Compound & System & Theory & Remark & Result \\
\hline
a-Al₂O₃ (7.2 OH/nm²) & reaction WCl5 → WCl4* + Cl*, 1.11 nm² cell, gas at 10 Pa & transition-state theory on ωB97M-V//r2SCAN+rVV10 & r2SCAN+rVV10 missed its lab check on sticking probabilities; a higher saddle may lie on the way; an unconfirmed saddle; includes a surface proton's move; one patch of a glass that a learned potential made; other bonds change too; the adsorbed molecule has a nearly broken bond; the product can fall back, so it assumes a further step that takes 1 s; the product is barely a minimum; the slab has a lower form; with estimated vibrations & lg(r_net / s⁻¹) per site, competing pathways excluded, T = 150 °C -4.4; lg(r_net / s⁻¹) per site, competing pathways excluded, T = 250 °C -3.4; lg(r_net / s⁻¹) per site, competing pathways excluded, T = 350 °C -2.8; lg(r_net / s⁻¹) per site, competing pathways excluded, T = 450 °C -2.4 \\
amorphous Ta2O5 with 4.7 OH per nm² & reaction [C4H9O3P]H* + MoCl5 → [C4H9O3P]MoCl4* + HCl at a full inhibitor layer of butylphosphonic acid (bound by BuPO3H2 + OH* → PC4H10O3* + H2O; 4.7 per nm²), 1.27 nm² cell, gas at 10 Pa & transition-state theory on r2SCAN+rVV10 & not checked against measurements; an unconfirmed saddle; one patch of a glass that a learned potential made; the slab has a lower form; with estimated vibrations & lg(r_net / s⁻¹) per site, competing pathways excluded, T = 250 °C -17.8; lg(r_net / s⁻¹) per site, competing pathways excluded, T = 400 °C -13.8; lg(r_net / s⁻¹) per site, competing pathways excluded, T = 550 °C -11.3 \\
bare (100) face of TiN & reaction [CH3O]* + Hf(NMe2)4 → NMe2* + [CH3O]Hf(NMe2)3 (Hf(NMe2)4 = tetrakis(dimethylamido)hafnium) at a full inhibitor layer of trimethoxy(propyl)silane (bound by Si(nPr)(OMe)3 → SiC5H13O2* + CH3O*; 1.7 per nm²), 1.78 nm² cell, gas at 10 Pa & transition-state theory on optB88-vdW//r2SCAN+rVV10 & not checked against measurements; an unconfirmed saddle; its electronic state is in doubt; other bonds change too; the separated products may be too high; with estimated vibrations & lg(r_net / s⁻¹) per site, competing pathways excluded, T = 150 °C -10.4; lg(r_net / s⁻¹) per site, competing pathways excluded, T = 250 °C -9.8; lg(r_net / s⁻¹) per site, competing pathways excluded, T = 350 °C -9.4 \\
a-SiO₂ (4.1 OH/nm²) & reaction O-H* + MoO2Cl2 → O-MoO2Cl* + HCl at a full inhibitor layer of bis(dimethylamino)dimethylsilane (bound by SiMe2(NMe2)2 + H* → SiC4H12N* + C2H7N; 2.1 per nm²), 1.45 nm² cell, gas at 10 Pa & transition-state theory on HSE06-D3(BJ)//r2SCAN+rVV10 & not checked against measurements; one patch of a glass that a learned potential made; the slab has a lower form; with estimated vibrations & lg(r_net / s⁻¹) per site, competing pathways excluded, T = 250 °C -1.0; lg(r_net / s⁻¹) per site, competing pathways excluded, T = 400 °C -0.9; lg(r_net / s⁻¹) per site, competing pathways excluded, T = 550 °C -0.8 \\
bare molybdenum(110) & reaction HfCl4 → HfCl3* + Cl* at a full inhibitor layer of ethanol (bound by EtOH → C2H5O* + ½ H2; 5.9 per nm²), 1.54 nm² cell, gas at 10 Pa & transition-state theory on rev-vdW-DF2//r2SCAN+rVV10 & not checked against measurements; a higher saddle may lie on the way; from a constrained structure, not a true saddle; includes a rearrangement of the surface; the inhibitors move aside, over an unknown barrier; the top may be a constrained point on the way into the layer; with estimated vibrations & lg(r_net / s⁻¹) per site, competing pathways excluded, T = 150 °C -8.8; lg(r_net / s⁻¹) per site, competing pathways excluded, T = 250 °C -7.3; lg(r_net / s⁻¹) per site, competing pathways excluded, T = 350 °C -6.2 \\
hydroxylated m-ZrO₂(1̄11) with 4.5 × 10¹⁴ bridging OH/cm² & reaction O-H* + Ru(tmm)(CO)3 → O-Ru(CO)3(tmm·H)* (Ru(tmm)(CO)3 = tricarbonyl(trimethylenemethane)ruthenium) at a full inhibitor layer of butanethiol (bound by BuSH + OH* → C4H9S* + H2O; 3.0 per nm²), less one molecule per cell,, 1.33 nm² cell, gas at 10 Pa & transition-state theory on r2SCAN+rVV10 & not checked against measurements; an unconfirmed saddle; other bonds change too; the product can fall back, so it assumes a further step that takes 1 s; with estimated vibrations & lg(r_net / s⁻¹) per site, competing pathways excluded, T = 150 °C -10.4; lg(r_net / s⁻¹) per site, competing pathways excluded, T = 250 °C -11.0; lg(r_net / s⁻¹) per site, competing pathways excluded, T = 350 °C -11.4 \\
bare ruthenium(0001) & reaction HfCp2Cl2 → C10H9Cl2Hf* + H* (by C-H scission; HfCp2Cl2 = dichlorobis(cyclopentadienyl)hafnium) at a full inhibitor layer of (dimethylamino)trimethylsilane (bound by SiMe3(NMe2) → SiC5H14N* + ½ H2; 1.9 per nm²), 1.57 nm² cell, gas at 10 Pa & transition-state theory on rev-vdW-DF2//r2SCAN+rVV10 & not checked against measurements; an unconfirmed saddle; assumes that the H is carried off; the inhibitors move aside, over an unknown barrier; with estimated vibrations & lg(r_net / s⁻¹) per site, competing pathways excluded, T = 150 °C 1.3; lg(r_net / s⁻¹) per site, competing pathways excluded, T = 250 °C 0.7; lg(r_net / s⁻¹) per site, competing pathways excluded, T = 350 °C 0.3 \\
hydroxylated rutile SnO2(110), with 4.7 terminal OH and 4.7 bridging OH per nm² & reaction OH* + BuSH → SBu* + H2O (BuSH = butanethiol), 1.29 nm² cell, gas at 10 Pa & transition-state theory on rev-vdW-DF2//r2SCAN+rVV10 & this method missed its lab check on sticking probabilities; sensitive to the slab's thickness & lg(r_net / s⁻¹) per site, competing pathways excluded, T = 150 °C -8.8; lg(r_net / s⁻¹) per site, competing pathways excluded, T = 250 °C -7.4; lg(r_net / s⁻¹) per site, competing pathways excluded, T = 350 °C -6.5; lg(r_net / s⁻¹) per site, competing pathways excluded, T = 450 °C -5.8 \\
4H-SiC(0001), with one H on each top Si atom & reaction Si-H* + MoO2Cl2 → Si-(MoO2Cl2·H)*, 0.98 nm² cell, gas at 10 Pa & transition-state theory on r2SCAN+rVV10 & this method missed its lab check on sticking probabilities; on the hexagonally stacked one of this polytype's two terraces; the product can fall back, so it assumes a further step that takes 1 s & lg(r_net / s⁻¹) per site, competing pathways excluded, T = 150 °C -11.1; lg(r_net / s⁻¹) per site, competing pathways excluded, T = 250 °C -9.1; lg(r_net / s⁻¹) per site, competing pathways excluded, T = 350 °C -8.0; lg(r_net / s⁻¹) per site, competing pathways excluded, T = 450 °C -8.5 \\
bare W(110) & reaction [C2H5O]* + Ru(tmm)(CO)3 → [C2H5O]Ru(tmm)(CO)2* + CO (Ru(tmm)(CO)3 = tricarbonyl(trimethylenemethane)ruthenium) at a full inhibitor layer of ethanol (bound by EtOH → C2H5O* + ½ H2; 6.7 per nm²), 1.48 nm² cell, gas at 10 Pa & transition-state theory on r2SCAN+rVV10 & not checked against measurements; from a constrained structure, not a true saddle; the final products' energy is unknown; with estimated vibrations & lg(r_net / s⁻¹) per site, competing pathways excluded, T = 150 °C -61.7; lg(r_net / s⁻¹) per site, competing pathways excluded, T = 250 °C -50.7; lg(r_net / s⁻¹) per site, competing pathways excluded, T = 350 °C -43.1 \\
bare cobalt(0001) & reaction Hf(NMe2)4 → Hf(NMe2)3* + NMe2* (Hf(NMe2)4 = tetrakis(dimethylamido)hafnium) at a full inhibitor layer of 3-hexyne (bound by hexyne → C6H9* + ½ H2; 3.4 per nm²), 1.47 nm² cell, gas at 10 Pa & transition-state theory on r2SCAN+rVV10 & not checked against measurements; from a constrained structure, not a true saddle; the final products' energy is unknown; with estimated vibrations & lg(r_net / s⁻¹) per site, competing pathways excluded, T = 150 °C -39.3; lg(r_net / s⁻¹) per site, competing pathways excluded, T = 250 °C -32.8; lg(r_net / s⁻¹) per site, competing pathways excluded, T = 350 °C -28.4 \\
amorphous Si3N4 with 4.3 NH2 and 4.3 NH per nm² & reaction N-H* + HfCl4 → N-HfCl3* + HCl at a full inhibitor layer of 2,2,6,6-tetramethyl-3,5-heptanedione (enol) (bound by Hthd + NH2* → C11H19O2* + NH3; 1.7 per nm²), less one molecule per cell,, 1.16 nm² cell, gas at 10 Pa & transition-state theory on optB88-vdW//r2SCAN+rVV10 & not checked against measurements; its edge-sharing tetrahedra may be unusually reactive; one patch of a glass that a learned potential made; the reference layer relaxed to a lower form; the slab has a lower form; with estimated vibrations & lg(r_net / s⁻¹) per site, competing pathways excluded, T = 150 °C -1.0; lg(r_net / s⁻¹) per site, competing pathways excluded, T = 250 °C 1.7; lg(r_net / s⁻¹) per site, competing pathways excluded, T = 350 °C 3.4 \\